Computed values

| crystal | space group | method | E_form [eV atom⁻¹] |
|---|---|---|---|
| Mg3CH3Br5 | P31m | r2SCAN+rVV10 | -1.10 |